According to HSE06, CaMgPO4F in C2/c (+1.12% shear strain between [100] and [010]) has a theoretical E_gap of 7.70 eV.
At the PBEsol level, SrLaCu4Si4 in Cmmm shows a DOS within ~0.4 eV of EF of 0.328 states/eV per atom, a polycrystalline shear modulus in the Voigt-Reuss-Hill approximation of 66.09 GPa, a Young's modulus (Voigt–Reuss–Hill average) of 164.2 GPa, a max. Γ phonon freq. (computed cell) of 370.0 cm⁻¹, a νH of 0.243 and an isotropic aggregate VP of 5.747 km s⁻¹.